Calculated properties

[DFT-r2SCAN] tetragonal MnCaLiH8 [I-4]: minimum Mn–H interatomic distance = 1.53 Å, minimum Li–H interatomic distance = 2.02 Å, minimum Ca–H interatomic distance = 2.22 Å
[DFT-r2SCAN] cubic GaRuNiTi [F-43m]: magnetic moment = 0.20 μ_B/atom
[DFT-r2SCAN] tetragonal RuTi2B2 [P4/mbm]: bulk modulus B_0 = 253 GPa
[r2SCAN+rVV10] monoclinic Sn4SbTeSe2 [P2/m]: C11 = 82.1 GPa, C12 = 35.2 GPa, C13 = 42.6 GPa, C22 = 85.0 GPa, C23 = 45.5 GPa, C33 = 75.9 GPa